Calculated properties

We ran r2SCAN on Pt2Ga3Al [Pn-3m, cubic] and found that its atomic volume is 17.3 A^3/atom.
We ran r2SCAN on Co3SiN4 [Pmn21, orthorhombic] and found that its atomic volume is 10.2 A^3/atom.
When the (111) surface of LaGaN [Cmcm] is calculated with r²SCAN+rVV10, the surface energy per unit area is 0.90 J/m2.
We ran PBEsol on Li3Ni2 (0001) [R-3m, rhombohedral] and found that its work function φ is 2.80 eV.
When Zr6Cu3P8 [R-3m] is calculated with r2SCAN, the total magnetic moment per atom is 0.00 Bohr magnetons per atom.
When Cs2PbSnTe4 [P-1, triclinic] is calculated with HSE06, the theoretical bandgap is 1.75 eV.
We ran r2SCAN on NdSm2Ta3O12 [P2/c, monoclinic] (remark: 4f moments left out) and found that its total magnetic moment per atom is 0.00 Bohr magnetons per atom.
When CoBe2 [Cmmm] is calculated with r2SCAN, the theoretical density is 5.08 g/cm³, the ΔE vs. competing phases is 28 meV atom⁻¹, the cohesion energy is 4.30 eV/atom and the DOS at EF is 0.34 per eV per atom.
We ran r2SCAN on TaW2Pt2 [P4/mmm, tetragonal] and found that its shear modulus is 92 GPa and its Young's modulus of elasticity is 249 GPa.
When MnNi2CdSn (0001) [P3m1, trigonal] is calculated with r2SCAN, the surface energy per unit area is 0.96 J/m2.
We ran r²SCAN+rVV10 on In23MoAs8Te24 (110) [Cm, monoclinic] and found that its surface energy per unit area is 0.43 J/m2.
When Ga2IrO6 (101) [Pnnm, orthorhombic] is calculated with r2SCAN, the surface energy per unit area is 0.58 J/m2.